First-principles data

formula; symmetry; case; method; remark; result
cubic In3BN4; #215; -; hybrid DFT (HSE06); -; "Hill-averaged Poisson ratio 0.291; longitudinal wave speed cL in a polycrystal 6.605 km s⁻¹; isotropic aggregate VS 3.587 km s⁻¹; elastic Debye temperature θD 515.2 K"
rhombohedral Rb3K2AgBiSb; #160; -; hybrid DFT (HSE06); -; atomic volume 41.0 Å^3/atom
monoclinic C2Cl4S2; #14; under 6 GPa pressure; optB88-vdW; -; lowest optical phonon frequency at Γ (imaginary shown as negative) 68.19 cm⁻¹
Sc2CrN3; I4/mmm; -; DFT-PBEsol; not the ground state; "isotropic aggregate VS 5.797 km s⁻¹; elastic Debye temperature θD 876.5 K"